At the harmonic transition-state theory on RPBE//rev-vdW-DF2 level, cyclo[C(CHCH)CCHCHCHCH]* + O* → cyclo[C(CCH)CCHCHCHCH]* + OH* on Ru(10-15) shows a log10 of the forward rate constant in site⁻¹ s⁻¹ at 200 °C and unit coverages of -1.4, a log10 of the forward rate constant in site⁻¹ s⁻¹ at 300 °C and unit coverages of 1.2, a log10 of the forward rate constant in site⁻¹ s⁻¹ at 400 °C and unit coverages of 3.0 and a log10(k_rev/s⁻¹) at 300 °C, per site at unit coverages of 0.1.